DFT results

## AcGaGe (P3̄m1), (101̄2) surface
DFT-r2SCAN results
surface energy γ: 0.77 J/m^2

## InHf₂Te₄ (R3m)
r2SCAN+rVV10 results
max. atomic moment: 0.06 μB
J_s: 0.01 T
absolute spin polarisation at the Fermi level: 5 %